* Ge3Si (space group P3m1), -2.25% biaxial strain in the (0001) plane: Tersoff (force field) V/N 21.2 Å³ per atom
* SnZnPt2 (space group F-43m, no. 216): GGA-PBE V/N 17.0 Å³ per atom